Simulation summary

Crystal & Space group & Case & Theory & Electron band mass [mₑ] \\
\hline
Ba6SbP3 & I-42d & carriers: electrons & HSE06 with spin-orbit coupling where it matters, over all directions & 0.53 \\